Computed values

harmonic transition-state theory on r2SCAN+rVV10//rev-vdW-DF2 gives the reaction Ir(EtCp)(cod)* → Ir(cyclo[CCH2CH2CHCHCH2CH2CH])(EtCp)* + H* on Ir(111) precovered with 5.0 O per nm² (1.61 nm² cell, cod: 1,5-cyclooctadiene) (remark: the same calculation in rev-vdW-DF2 missed its lab check on clean surfaces' barriers; the barrier may be too high, as the path starts above the reactants' lowest state; any barrier to entering the layer is left out; may be too fast, as any rise to the separated fragments isn't counted) a base-10 logarithm of the reaction probability per incident gas molecule at 300 °C, if not blocked by the layer of 0.0.